{"compound": "gas-phase reaction MoOF4 + SiH(NH2)3 → MoH(OSi(NH2)3)F4", "system": "second reactant: a molecular model of a hydride on nitride; surface modeled: silicon nitride", "method": "ωB97X-D3(BJ) (ωB97X-V for some structures)", "remark": "the new group bends back onto the metal, which a surface may not allow", "reaction entropy change ΔS at 298 K and a pressure of 1 bar [J/(mol K)]": -190.5, "zero-point vibrational energy contribution to the heat of reaction [kJ mol⁻¹]": 11.7}
{"compound": "an adlayer of (CH3)3CN on Al-terminated Al3Ta(110)", "system": "1.86 nm² cell", "method": "r2SCAN+rVV10//rev-vdW-DF2", "remark": "not checked against measurements", "average formation energy ΔE_form per adsorbed species at 0.5 adsorbates/nm², with gaseous CH4, NH3 and H2 as references [eV]": 1.91, "average formation energy ΔE_form per adsorbed species at 1.1 adsorbates/nm², with gaseous CH4, NH3 and H2 as references [eV]": 1.88, "average formation energy ΔE_form per adsorbed species at 1.6 adsorbates/nm², with gaseous CH4, NH3 and H2 as references [eV]": 1.96, "average formation energy ΔE_form per adsorbed species at 2.2 adsorbates/nm², with gaseous CH4, NH3 and H2 as references [eV]": 2.00, "average formation energy ΔE_form per adsorbed species at 2.7 adsorbates/nm², with gaseous CH4, NH3 and H2 as references [eV]": 2.05, "average formation energy ΔE_form per adsorbed species at 3.2 adsorbates/nm², with gaseous CH4, NH3 and H2 as references [eV]": 2.22}
{"compound": "COOH(ads) → CO2(ads) + H(ads) on Si-terminated Mo5Si3(110)", "method": "harmonic transition-state theory on RPBE//rev-vdW-DF2", "log₁₀ of the forward rate constant k_f (s⁻¹) at 200 °C": 4.6, "log₁₀ of the forward rate constant k_f (s⁻¹) at 300 °C": 6.0, "log₁₀ of the forward rate constant k_f (s⁻¹) at 400 °C": 7.0, "300 °C reverse rate constant per site at unit coverages, log10(k/s⁻¹)": 3.7}
{"compound": "CH4 adsorbed on hydroxylated hexagonal La2O3(0001) with 10.0 OH per nm²", "system": "not dissociated, surface concentration 0.83E14 cm-2", "method": "rev-vdW-DF2//r2SCAN+rVV10", "remark": "not checked against measurements; one of several forms of this termination; the surface is metastable, as it has a lower form", "adsorption energy (negative if bound) [eV]": -0.17}
{"compound": "α-quartz SiO2(0001) slab at a geminal hydroxyl coverage of 9.7 OH/nm²", "system": "etch step (*O)SiF3 + PF5(g) → *OPF4 + SiF4(g) (PF5 breaking the last Si-O back bond; once the site has reacted with 1 HF), simulation cell of 1.44 nm²", "method": "RPBE//r2SCAN+rVV10", "remark": "not checked against measurements; other bonds change too", "net energy change from isolated reactants to isolated products [eV]": 0.04, "energy of reaction from infinitely separated reactants to surface-bound products prior to desorption [eV]": 3.74}
{"compound": "gas-phase ion-pair formation e⁻ + Fe(CO)3(SMe2) → Fe(CO)3⁻ + Me2S⁺ + e⁻", "method": "ωB97M-V//ωB97X-D3(BJ)", "remark": "not checked against measurements; a ground state's spin is unsure", "thermodynamic threshold (T = 0 K) [eV]": 8.42}
{"compound": "gaseous CdH2", "system": "name: cadmium dihydride", "method": "r2SCAN-D4//ωB97X-D3(BJ)", "remark": "not checked against measurements; the ion is at best metastable", "AEA [eV]": -0.09, "first VDE of the corresponding monoanion [eV]": 0.39}
{"compound": "amorphous indium-gallium oxide (2:1 In:Ga)", "system": "O atom (bonded to 2 In and 1 Ga at 1.81 to 2.27 Å), quenched, defect-free, sample ID 2", "method": "HSE06 on r2SCAN geometries", "remark": "such values missed their lab check; a learned potential made the glass", "¹⁷O quadrupole coupling C_Q (eQV_zz/h) [MHz]": 2.59}
{"compound": "O vacancy with added F near the amorphous HfO2/amorphous InGa3Zn2O8 interface", "system": "0.7 Å from interface 2 on the amorphous InGa3Zn2O8 side", "method": "HSE06 hybrid DFT", "remark": "one site in one model; shallow levels aren't counted", "stable charge state across the a-InGa3Zn2O8 band gap [e]": 1}
{"compound": "the reaction Si2H6* + Cl* → SiH3SiH2* + HCl* on Rh(111) precovered with 6.0 Cl per nm²", "system": "1.01 nm² cell", "method": "r2SCAN+rVV10//rev-vdW-DF2", "remark": "not checked against measurements; it may split as it lands; a bond is so stretched that an adsorbate may be little more than its pieces; an adsorbed state may be short-lived; the slab's lower magnetic state isn't used", "ΔE_r (each adsorbed species calculated separately) [eV]": -2.83}
{"compound": "Si(SiH3)(OH)2-H + CH3COOOH reaction (Si-H oxidation in water, cluster model of Si)", "system": "3 extra explicit H2O, [etchant] = 1 M, one-step oxidation, not the lowest path found", "method": "ωB97M-V/SMD//B3LYP-D4", "remark": "this method missed its lab check; probably too high, as this functional overestimates saddles with a long O-O bond", "free energy of activation ΔG_act (25 °C, max. rise from reactants or any prior minimum) [kJ mol⁻¹]": 124.3}
{"compound": "Si (silicon)", "system": "carbon–germanium complex (C_i–Ge_Si), charge -1, spin 1/2, about Cs symmetry, nucleus: Si with 4 Si at 2.37 to 2.44 Å, 3.37 Å from the atom with the most spin", "method": "PBEsol on HSE06 geometries", "remark": "the isotropic part lacks core polarization", "Fermi-contact hyperfine coupling a for silicon-29 [MHz]": -46.4, "b(²⁹Si) (A∥ = a + 2b) [MHz]": 1.05}
{"compound": "Si(001)-(2×1):H", "system": "reaction SiHSiH3(g) + H* → SiH2(SiH3)* (insertion in a surface bond) at a surface Ge atom next to Si, A = 2.36 nm² per surface cell", "method": "r2SCAN+rVV10", "remark": "not checked against measurements; a structure isn't fully relaxed", "reaction energy relative to the separated reactants [eV]": -3.15}
{"compound": "amorphous InGaZnO4 of low density (5.53 g/cm³)", "system": "Zn atom (bonded to 6 O; to 4 O without the defect; 3.44 Å from the defect) at an O vacancy (charge +2; the missing O was bonded to 1 In and 3 Zn; nearest metals Zn at 2.1 Å, In at 2.2 Å, Zn at 2.7 Å, Zn at 2.8 Å and Ga at 3.3 Å)", "method": "LAK on r2SCAN geometries", "remark": "such values missed their lab check; a learned potential made the glass", "⁶⁷Zn quadrupolar coupling constant C_Q [MHz]": 20.3}
{"compound": "vacant O site near the boundary between Al2O3 and Al0.25Ga0.75N(0001)", "system": "Ga-face (0001) Al0.25Ga0.75N/a-Al2O3 interface 1, site 2.7 Å into the Al2O3, bonded to 4 Al, E_F = E_VBM of Al0.25Ga0.75N, μ from O2 molecules", "method": "r2SCAN meta-GGA", "remark": "one site in one model; not converged with the cell's size; a lower structure may be missing; not checked against measurements", "E^f (q = +2) [eV]": 0.20}
{"compound": "BH2Cl adsorbed on Mo(321)", "method": "RPBE//rev-vdW-DF2", "remark": "the same calculation in rev-vdW-DF2 missed its lab check; some starts fell apart, so it may be short-lived", "adsorption energy E_ads (negative = bound) [eV]": -2.00, "formation energy w.r.t. BH3(g) + HCl(g) + H2(g) [eV]": -2.88}